When CuCr4FeS8 [F-43m] is calculated with DFT-PBEsol, the calculated band gap is 0.00 eV.
We ran DFT-r2SCAN on Ti₄Cu₃O₁₂ [Im3̄] and found that its volume is 10.3 A^3/atom.
We ran r2SCAN+rVV10 on Ga₈Cd₃ [Immm] and found that its volume is 20.0 A^3/atom.
We ran rev-vdW-DF2 on ordered GeS₀.₅Se₀.₅ [Pmn2₁] (biaxial ε_∥ = +0.8%, (010) plane) (remark: doubtful) and found that its harmonic average of the effective mass of holes over crystal directions is 0.351 mₑ.
When RbLiTa2O6 [R32] (on the lattice of KLiTa2O6) is calculated with DFT-PBE, the calculated band gap is 2.50 eV.
When TiO₂ [P4₂/mnm] (in the GeO₂ lattice) is calculated with GW (G0W0@PBEsol), the calculated band gap is 3.46 eV. As measured, unstrained TiO2 (rutile, P42/mnm) has a band gap of 3.0 eV.
We ran DFT-PBEsol on Ge₃N₄ [I4̄3d] (P = 4 GPa) and found that its length of lattice vector a is 6.761 Å, its density is 5.886 g/cm3, its average nearest-neighbour interatomic distance is 1.838 Å, its minimum distance from Ge to its nearest neighbors is 1.838 Å, its distance from germanium to the furthest atom in its first coordination sphere is 1.838 Å and its volume change is -2.026 %. Experiment gives Ge3N4 (hexagonal) at ambient pressure a density of 5.25 g/cm³ (powder, 298 K).
We ran DFT-PBEsol on Mo₃TiN₄ [P2/m] (biaxial ε_∥ = +0.8%, (001) plane) and found that its electronic density of states near the Fermi level (within about 0.2 eV) is 0.416 states/eV per atom, its E_strain is 2.526 meV per atom and its avg. in-plane stress (+ = tension) is 5.535 GPa.
When PbSnSTe [Pmm2] (+3% biaxial strain in the (001) plane, other dimensions held) is calculated with DFT-PBEsol (remark: doubtful: the gap is so narrow that the bands may be crossed or inverted), the calculated band gap is 0.08 eV.
We ran DFT-PBE on V₂O₅ [Cm] (in the Ta₂O₅ lattice) (remark: doubtful) and found that its harmonic average of the effective mass of holes over crystal directions is 1.636 mₑ.
When Ca3AsSb [Pmm2] is calculated with DFT-PBE (remark: doubtful), the average electronic part of the relative permittivity is 6.686 and the static refractive index n(0) averaged over directions is 2.586.
When ordered IrNiSi₀.₅Ge₁.₅ [Pm] is calculated with PET-OMat-S (machine-learned potential) (remark: without LO-TO splitting), the highest Γ-point phonon frequency is 357 cm⁻¹.